Calculations on Ba₃Si₆O₉N₄ [P3] (T = 600 K) with DFT (r2SCAN) yield a lattice thermal conductivity within one 100 nm grain (a) of 2.0 W/(m K), a lattice thermal conductivity within one 100 nm grain (b) of 2.0 W/(m K) and a lattice thermal conductivity within one 100 nm grain (c) of 1.2 W/(m K). Calculations on antifluorite K₂PdCl₆ with DFT (r2SCAN) (remark: has imaginary modes) yield a highest polar longitudinal frequency of 355 cm-1.